Calculated properties

1. Cu4Zn2Si2Te7Se (P1): LDA (remark: doubtful: it includes the strain energy of another functional's geometry) mixing energy relative to Cu2ZnSiTe4 and Cu2ZnSiSe4 in the P1 structure 6.128 meV/atom